First-principles data

Task: estimate the r²SCAN+rVV10 result for copper beryllium gallium selenide (CuBeGaSe₃) [I4̄2d].
Answer: computed band gap 1.45 eV

Q: What does r2SCAN meta-GGA give for a (114)-oriented surface of Al₂S₂Te [I4₁md] (remark: may be polar)?
A: The γ_surf is 0.69 J/m².

Q: What does r2SCAN meta-GGA give for antiperovskite Ca₃GeN (remark: the magnetic order is undecided)?
A: The maximum local moment m_max is 0.26 Bohr magnetons, the net magnetization is 0.05 T and the lowest energy among non-FM spin configurations, referenced to FM is 3 meV per magnetic atom.

Q: What does G0W0@r²SCAN give for CuZnGa₄ intermetallic [Pmma] (start: r²SCAN)?
A: The inelastic lifetime τ of 2 eV electrons in the G0W0 approximation is 15.8 fs, the electron inelastic mean free path λ at 2 eV in the G0W0 approximation is 19.4 nm, the inelastic lifetime τ of 2 eV holes in the G0W0 approximation is 13.8 fs, the G0W0 hole inelastic mean free path at 2 eV is 12.6 nm and the electron inelastic mean free path λ at 5 eV in the G0W0 approximation is 4.26 nm.

Q: What does r2SCAN meta-GGA give for the (100) surface of Sr3Y2Ge3O12 [Ia-3d] (remark: may be polar)?
A: The γ_surf is 1.54 J/m².

Task: estimate the r²SCAN+rVV10 result for a (103)-oriented surface of strontium rhodium antimonide (SrRh₂Sb₂) [P4/nmm].
Answer: γ_surf 1.03 J/m²

Q: What does r2SCAN meta-GGA give for Ta₃Ru₄Cu intermetallic [Im3̄m]?
A: The modulus of elasticity in shear is 113 GPa and the tensile modulus is 298 GPa.

Q: What does r²SCAN+rVV10 give for SrInBi intermetallic [Pnma]?
A: The current spin polarisation (positive for majority spin) is 0.00 %, the rms Fermi velocity is 3.65 10⁵ m/s, the minimum directional plasma frequency is 1.09 eV, the ρλ product is 103.9 10⁻¹⁶ Ω m², the best-axis ρλ product is 72.2 10⁻¹⁶ Ω m² and the highest ρλ among the transport axes is 161.5 10⁻¹⁶ Ω m².